AuNiAgO4 [P2/m, no. 10] by HSE06 => theoretical bandgap energy 1.0 eV
InTi3N [Pm-3m, no. 221] by PBEsol => theoretical bandgap energy 0.0 eV
Nd3Li3Te2O12 [Ia-3d, no. 230] by HSE06 (remark: 4f levels left out) => theoretical bandgap energy 5.3 eV
AlBi2YO6 [R3, no. 146] by DD-RSH-CAM with spin-orbit coupling => theoretical bandgap energy 4.3 eV